First-principles data

With HSE06 (relaxed in HSE06) + transition-state theory with r²SCAN prefactors, we obtain for interstitial H in amorphous InGaZnO4 (cooled at 270 K/ps) (168-atom sample no. 6) (remark: a learned potential made the glass; the activation energy is too high, to judge by measurements) an activation energy for defect diffusion (charge +1, 100–400 °C) of 1.31 eV and a log10 of the diffusion prefactor in cm²/s (charge +1, 100 to 400 °C) of -1.9.